crystal & symmetry & theory & remark & result \\
\hline
Cs$_2$HgCd$_2$Te$_4$ & Ibam & r2SCAN+rVV10 & - & net magnetic moment μ 0.00 Bohr magnetons per atom \\
Sr$_5$LaV$_2$O$_7$N$_3$ & P2$_1$ & DFT (r2SCAN) & - & calculated density 5.06 g/cc; energy above the lowest-energy combination of other phases 9 meV/atom; E$_{coh}$ 5.73 eV per atom \\
Ga$_3$IrO$_6$ & P2$_1$/m & hybrid DFT (HSE06) & - & calculated E$_g$ 2.11 eV \\
Mo$_3$OS$_5$ & Cmc2$_1$ & hybrid DFT (HSE06) & - & calculated E$_g$ 1.49 eV \\
RuPdSi$_2$ & Pmma & DFT (PBEsol) & - & net magnetic moment μ 0.00 Bohr magnetons per atom \\
LiBaGa$_3$N$_4$ & P4$_2$/m & TASK & - & calculated smallest vertical gap minus fundamental gap at the TASK level 0.00 eV \\
Th$_3$AsN$_3$ & R-3 & DFT (r2SCAN) & - & enthalpy of formation -1.82 eV per atom \\
La$_2$AcS$_4$ (001) & Cmcm & DFT (PBEsol) & - & work function 3.30 eV \\
Ga3Al5O12 & Cm & DFT (r2SCAN) & - & B$_0$ 196 GPa \\
MgSb2Te2 & P-3m1 & r2SCAN+rVV10 & - & calculated density 5.83 g/cc; E$_{coh}$ 2.91 eV per atom; N(E$_F$) 0.04 per eV per atom \\
HgSi$_7$(P$_2$O$_7$)$_8$ & P-3 & DFT (r2SCAN) & the magnetic order is undecided & net magnetic moment μ 0.03 Bohr magnetons per atom \\
Cs$_2$LiGe$_3$As & R3m & derived from HSE06, and from the study of doping limits (r2SCAN, against HSE06's band edges) & - & separation of the n-type and p-type Fermi-level pinning energies 0.93 eV \\